CeAl, (110) slab, thickness ≈ 9 Å, Y substituted for the outermost Ce
functional: rVV10
work function: 3.3 eV

hexagonal KCuSe [P63/mmc], (11-20) slab, 6.2 Å slab
functional: HSE
mean distance to the nearest neighbour: 2.594 Å
distance between the film's outermost nuclei: 4.509 Å
shortest distance between two atoms: 2.272 Å